hexagonal Sc$_{4}$AlC$_{2}$Bi (P$\bar{6}$m2) by r2SCAN => N_3d(E$_{F}$) of Sc in states/(eV·Sc atom) 0.44, N_3p(E$_{F}$) of Al in states/(eV·Al atom) 0.34, N_2p(E$_{F}$) of C in states/(eV·C atom) 0.017, N_6s(E$_{F}$) of Bi in states/(eV·Bi atom) 0.015, N_6p(E$_{F}$) of Bi in states/(eV·Bi atom) 0.28
SrAuAl (P4/nmm) by r2SCAN => computed E$_{g}$ 0.0 eV
orthorhombic InLa$_{12}$Si$_{5}$ (Immm) by r2SCAN => mean net atomic charge of La from Bader analysis 0.87 e, mean net atomic charge of In from Bader analysis -2.06 e, mean net atomic charge of Si from Bader analysis -1.67 e
BaSrCe2O6 (P21/m) by r2SCAN => O 2p orbital occupancy per atom 4.9, normalized first moment of the occupied O 2p projected density of states about the VBM -1.31 eV
orthorhombic InTeS (Cmcm) by r2SCAN+rVV10 => mean Bader atomic volume of indium 17.7 Å3, mean Bader atomic volume of tellurium 33.7 Å3, mean Bader atomic volume of sulfur 27.1 Å3
monoclinic YTmRb$_{2}$Te$_{4}$ (P2/m) by r2SCAN+rVV10 shifted to the HSE06 gap => refractive index n for 589 nm light polarised normal to (001) 2.56, n$_{b}$(589 nm) 2.81, n$_{a}$(589 nm) 2.82
trigonal Au$_{2}$Nb$_{4}$CN (P$\bar{3}$m1) by r2SCAN => volume-normalised absorption cross-section of a small spherical particle in water over 400–700 nm 11 μm²/μm³, volume-normalised absorption cross-section of a small spherical particle in water over 700–1350 nm 4.8 μm²/μm³
orthorhombic BiPO$_{4}$ (Pmn2$_{1}$) by r2SCAN => m$_{e}$*[010] 0.54 m0, electron m* (∥ c) 0.64 m0, a-axis electron effective mass 4.6 m0
C24H16Cu2FeI4N8 (P-1) by r2SCAN+rVV10 shifted to the HSE06 gap => energy at which direct absorption first reaches 1 per micrometre 3.36 eV, computed excess of the optical onset over the energy gap 0.22 eV, energy at which direct absorption first reaches 10 per micrometre 3.56 eV, direct-transition absorption coefficient α(589 nm) 0.00 per μm, photovoltaic efficiency limit of a 0.5 μm film from direct optical transitions 2.4 %
tetragonal ZnZr$_{2}$ (I4/mcm) by r2SCAN => computed E$_{g}$ 0.0 eV
cubic InZnAuSc (F$\bar{4}$3m) by r2SCAN => formation energy -0.5 eV per atom
orthorhombic Fr$_{2}$P$_{2}$S$_{6}$ (Immm) by r2SCAN+rVV10 => hole effective mass along the a axis 1.1 m0, effective hole mass along the crystallographic c axis 3.2 m0, hole effective mass along the b axis 9.4 m0